| Compound | System | Theory | Remark | Result |
|---|---|---|---|---|
| Pca2_1 HfO2 (111) slab in vacuum (5 cation layers) | polar axis c, 1×2 cell, with 3 × (F⁻ added on the positive face and O replaced by F on the negative face) per 90 Å² cell | one-shot HSE06 on r²SCAN+rVV10 orbitals and geometries | not checked against measurements; includes the effect of the field from its faces' net charge | excess energy normalised to surface area, averaged over both sides, taking the crystal and free HF and H2O at 0 K as zero 0.666 J m-2; E_form referenced to monoclinic P21/c bulk and free molecular HF and H2O at 0 K 258.5 meV per cation; ΔE per added surface charge pair vs. the bare slab (HF consumed, H2O released, ΔE < 0 is favorable) -2.582 eV |
| freestanding (112)-oriented tetragonal Hf0.5Zr0.5O2 (P42/nmc) thin film with a thickness of 8 cation layers | indexed on a 3.6 × 3.6 × 5.2 Å cell, Hf and Zr in alternate planes, with 3 × (O replaced by 2 F) on each face per 37 Å² cell | one-shot HSE06 on r²SCAN+rVV10 orbitals and geometries | not checked against measurements; the film left that phase as it relaxed, and what it became depends on the search | excess energy normalised to surface area, averaged over both sides, taking the crystal and free HF and H2O at 0 K as zero -1.180 J m-2; E_form referenced to monoclinic P21/c bulk and free molecular HF and H2O at 0 K -211.7 meV per cation |
| freestanding (001)-oriented tetragonal ZrO2 (P42/nmc) thin film with a thickness of 8 cation layers | indexed on a 3.6 × 3.6 × 5.2 Å cell, with 2 × (O replaced by 2 F) on each face per 26 Å² cell | r²SCAN on r²SCAN+rVV10 geometries | not checked against measurements; the film left that phase as it relaxed, and what it became depends on the search | excess energy normalised to surface area, averaged over both sides, taking the crystal and free HF and H2O at 0 K as zero -1.352 J m-2; E_form referenced to monoclinic P21/c bulk and free molecular HF and H2O at 0 K -192.8 meV per cation; ΔE per O → 2 F exchange vs. the bare slab (HF in, H2O out, negative if favorable) -2.208 eV; vacuum-level difference ΔE_vac between the two sides (absolute value) 0.01 eV |
| (0001)-cut slab of B4 (wurtzite, P63mc) GaN with 2 cationic layers and vacuum on both sides | 2×2 cell, with 1 × (N³⁻ added on the positive face and N³⁻ taken off on the negative face) per 35 Å² cell, faces named by its polarization as cut | r²SCAN+rVV10 | not checked against measurements; the film left that phase as it relaxed, and what it became depends on the search; the phase may yet survive in DFT | surface excess energy per unit area relative to the parent crystal, averaged over both sides 2.574 J m-2; ΔE vs. bulk WZ (P63mc) 1411.1 meV per cation; vacuum level difference between the polar faces (positive minus negative) -0.43 eV |
| a free-standing (-201) film of 4 cation layers cut from β (C2/m) Ga2O3 | indexed on a 12.2 × 3.0 × 5.8 Å cell, bare | LDA on r²SCAN+rVV10 geometries | not checked against measurements; the film left that phase as it relaxed, and what it became depends on the search | surface excess energy per unit area relative to the parent crystal, averaged over both sides 1.088 J m-2; energy relative to the bulk β (C2/m) phase 380.6 meV per cation; vacuum-level difference ΔE_vac between the two sides (absolute value) 0.00 eV |